r²SCAN+rVV10 predicts that KTlSe3 [Cmc21] has a band centre from the valence band top (filled shells, Se 4p) of -2.57 eV. r²SCAN+U gives K4UTa3O12 [Im-3m] a mean Bader basin volume (K) of 16.2 Å³, a mean Bader basin volume (U) of 14.6 Å³, a mean Bader basin volume (Ta) of 9.2 Å³ and a mean Bader basin volume (O) of 13.6 Å³. r²SCAN predicts that Ca2RhIrSi2 [Ibam] has an interband ε2 (3 eV) of 7.5 and an interband ε2 (5 eV) of 5.6. r²SCAN+rVV10 gives LaAc2ThBi4 [P2/m] an interband ε2 (3 eV) of 14 and an interband ε2 (5 eV) of 12.